Calculated properties

| Compound | Space group | Theory | RPA formation energy of the compound per Ca atom [eV] |
|---|---|---|---|
| Ca5Al2 | Ibam | derived from the RPA on formation and cohesion (on r2SCAN's orbitals) | -0.20 |
| tetragonal calcium arsenide (Ca2As) | No. 139 | derived from the RPA on formation and cohesion (on r2SCAN's orbitals) | -1.56 |